* LaCu3Cr4O12 (Im-3): r2SCAN+U, Reuss's bound at 300 K Reuss bulk modulus at 300 K by r2SCAN+U 213.7 GPa